Cu at the Σ5 (310)[001] symmetric tilt grain boundary in fcc Al, one solute atom per 1.01 nm² by DFT-r2SCAN (remark: not checked against measurements) => free-surface segregation energy from a substitutional site in bulk Al (negative if bound) (solute at its most stable site on either fracture surface) -0.15 eV